Compound; Space group; Method; Volume [Å³/atom]
NaLaScNbO₆; C2/m; PET-OMAD-S+D3(BJ) (machine-learned potential); 12.4